Simulation summary

* FeF4 (R-3): r2SCAN+U (remark: the magnetic order is undecided) highest magnetic moment on any atom 3.21 μ_B, saturation magnetization 0.21 T, energy by which FM order is favored over the best competing order -13 meV per magnetic atom
* Rh4Ta3Sc (P4/mmm): GGA-PBE average volume per atom 16 A^3/atom
* PCl6 (I4/m): r2SCAN+D4 magnetization M 0.0 μB per atom
* Cr5Li4O10 (R-3m): r²SCAN (remark: the magnetic order is undecided) magnetization M 0.4 μB per atom